| Formula | System | Functional | Remark | Harmonic band position averaged over modes with intensities as weights [cm^-1] | Harmonic wavenumber after deuteration (H → D) [cm^-1] |
|---|---|---|---|---|---|
| α-cristobalite SiO2(101) with 4.9 single silanols per nm² | band of the umbrella of CH3 bonded to O (mixed with the antisymmetric deformation of CH3 bonded to O; 3 modes per cell) at the reacting site after the step O-H* + Si(nPr)(OMe)3 → O-Si(nPr)(OMe)2* + MeOH, 1.6 nm² cell | r2SCAN+rVV10 | such values missed their lab check in r2SCAN+rVV10; the product may have lower forms | 1475 | 1088 |